compound	system	functional	remark	ε(0/-1) − E_VBM, GaAs [eV]
As-vacancy defect close to the Al₂O₃-on-GaAs(001) interface (GaAs termination: Ga)	1.7 Å below interface 1 on the GaAs side, top Al₂O₃/cation-terminated GaAs(001) interface	r2SCAN	one site in one model; a metastable level in HSE06; the defect moves or rebonds away from this site; includes a wider rearrangement of the stack; the same calculation in HSE06 missed its lab check	0.66